Computed values

With DD-RSH-CAM, we obtain for C on Al's site in Al4Sb3As in P-43m (an ordered alloy) (remark: spin-orbit coupling matters here, and is left out; this method missed its lab check) an E(1+/0) - E_VBM of 0.78 eV, an E_CBM - E(1+/0) of 0.69 eV, an E(0/1-) - E_VBM of 1.09 eV and an E_CBM - E(0/1-) of 0.38 eV. With DD-r2SCAN, we obtain for the chlorine–vacancy complex (ClC–VSi) in 4H-SiC in P6_3mc (charge-state-specific ground-state geometry) (remark: not checked against measurements) an E(0/1-) - E_VBM of 2.13 eV, a dε(0/-1)/dP, referenced to the VBM of 1 meV/GPa and a pressure coefficient of EC − ε(0/-1) of 2 meV/GPa. Calculations on Co on Bi's site in rhombohedral Bi2Te3 in R-3m with r2SCAN+rVV10 with HSE06 band edges (remark: spin-orbit coupling matters here, and is left out; less sure for a partly filled d or f shell; a charge may not be stable; this method missed its lab check) yield an E(1-/2-) - E_VBM of 0.70 eV and an E_CBM - E(1-/2-) of 0.14 eV. With r2SCAN with HSE06 band edges, we obtain for Re on Hf's site in HfSiO4 in I41/amd (remark: spin-orbit coupling matters here, and is left out; less sure for a partly filled d or f shell; the host's gap may be too narrow) an E(3+/2+) - E_VBM of 0.99 eV, an E_CBM - E(3+/2+) of 6.26 eV, an E(2+/1+) - E_VBM of 2.09 eV, an E_CBM - E(2+/1+) of 5.15 eV, an E(1+/0) - E_VBM of 3.14 eV and an E_CBM - E(1+/0) of 4.10 eV. With r2SCAN with HSE06 band edges + a hydrogenic model with r2SCAN's band mass, we obtain for interstitial Li in tetragonal PbTiO3 in P4mm (remark: a lower state may be missing; the host's gap is unsure) an E(1+/0) - E_VBM of 3.04 eV and an E_CBM - E(1+/0) of 0.01 eV. Calculations on Ca on Al's site next to Zr on Al's site in wurtzite AlN in P63mc (in its lowest form at each charge) with DD-r2SCAN (remark: not checked against measurements) yield an E(0/1-) - E_VBM of 5.62 eV, a dε(0/-1)/dP, referenced to the VBM of 10 meV/GPa and a pressure coefficient of EC − ε(0/-1) of 34 meV/GPa. With r²SCAN, we obtain for the fluorine–sulfur complex (FO–SO) in quartz (SiO2) in P3_221 (net magnetization 1 μB (q = 0), 0 μB (q = -1), metastable geometry for q = 0) (remark: it has rearranged away from the named sites; one charge is never the lowest (negative U); this method missed its lab check) an E(0/1-) - E_VBM of 3.54 eV and an E_CBM - E(0/1-) of 3.07 eV. With HISS, we obtain for a copper vacancy (VCu) in cuprite (Cu2O) (net magnetization 1 μB (q = 0), 0 μB (q = -1), metastable geometry for q = 0) (remark: this method missed its lab check) an E(0/1-) - E_VBM of 0.48 eV and an E_CBM - E(0/1-) of 2.37 eV. Calculations on a rhenium-for-aluminum substitution (ReAl) in ordered Ga0.125Al0.875N in Cm (ordered alloy, Wyckoff position 4b, coordinated by 4 N at an average distance of 1.89 Å) with HSE (remark: spin-orbit coupling matters here, and is left out; less sure for a partly filled d or f shell; a charge may not be stable; the host's gap may be too narrow) yield an E(4+/3+) - E_VBM of 0.04 eV and an E_CBM - E(4+/3+) of 5.19 eV. Calculations on tungsten in an interstitial position (W_i) in MgAl2O4 spinel in Fd-3m with HSE (remark: a lower state may be missing; the guest may have taken a host atom's site; spin-orbit coupling matters here, and is left out; less sure for a partly filled d or f shell; the host's gap may be too narrow; this method missed its lab check) yield an E(5+/4+) - E_VBM of 1.87 eV and an E_CBM - E(5+/4+) of 5.31 eV. Calculations on a cadmium-for-germanium substitution (CdGe) in alpha-quartz GeO2 with r2SCAN with HSE06 band edges (remark: not converged with the cell's size; the host's gap may be too narrow; the carriers probably lie mostly on the host's atoms) yield an E(3+/2+) - E_VBM of 1.21 eV and an E_CBM - E(3+/2+) of 4.28 eV. With DD-RSH-CAM, we obtain for interstitial C in alpha-TeO2 in P41212 (remark: a lower state may be missing; the host's gap may be too wide; this method missed its lab check) an E(2+/1+) - E_VBM of 3.39 eV and an E_CBM - E(2+/1+) of 1.58 eV.